{"compound": "native-oxide model for ruthenium consisting of a disordered RuO2 layer on Ru(0001) with 3.8 OH per square nanometre", "system": "reaction O-H* + HfCp(OMe)3 → O-Hf(OMe)3* + CpH (HfCp(OMe)3 = (cyclopentadienyl)trimethoxohafnium), A = 1.57 nm² per cell", "method": "r²SCAN+rVV10", "remark": "one patch of a glass that a learned potential made; other bonds change too", "final-state (FS) bond length of the new Hf–O bond [Å]": 1.93}